formula	case	functional	remark	adsorption energy difference from the bare surface (positive if weaker) [eV]
SiH₂I adsorbed on a Co/Si-terminated CoSi(100) slab already carrying 0.6 iPr-dad per nm²	1.56 nm² cell, iPr-dad: 1,4-diisopropyl-1,4-diazabutadiene	r²SCAN+rVV10//rev-vdW-DF2	the same calculation in rev-vdW-DF2 missed its lab check on clean surfaces; the slab's lower magnetic state isn't used; the clean surface's cell may differ in width	-0.15
Ru(cyclo[CH2CHCHCHCHCH]) adsorbed on Ru(0001) precovered with 3.9 CO per nm²	1.02 nm² cell	optB88-vdW//rev-vdW-DF2	the same calculation in rev-vdW-DF2 missed its lab check on clean surfaces; it binds differently on the clean surface	-0.05
NH₃ adsorbate on the Rh(211) slab with a pre-existing adlayer of 1.7 Cp rings/nm²	slab area 1.78 × 10⁻¹⁴ cm² per cell	optB88-vdW//rev-vdW-DF2	the same calculation in rev-vdW-DF2 missed its lab check on clean surfaces; the search may have missed a lower arrangement of the layer; the clean surface's cell may differ in width	0.20
Mo((CH3)3CN)2Cl2 adsorbed on Mo(110) precovered with 24.0 B per nm²	slab area 1.75 × 10⁻¹⁴ cm² per cell	rev-vdW-DF2	this method missed its lab check on clean surfaces; an adsorbed state may be short-lived; it may split as it lands; the search may have missed a lower arrangement of the layer; the clean surface was searched harder than the layer	2.01
Zn(C2H5)2 adsorbed on Ir(111) precovered with 3.1 acac per nm²	1.61 nm² cell, acac: acetylacetonate	optB88-vdW//rev-vdW-DF2	the same calculation in rev-vdW-DF2 missed its lab check on clean surfaces; it may split as it lands; an adsorbed state may be short-lived; the layer has a lower arrangement that the search missed; the search may have missed a lower arrangement of the layer; the clean surface's cell may differ in width; it binds differently on the clean surface	1.18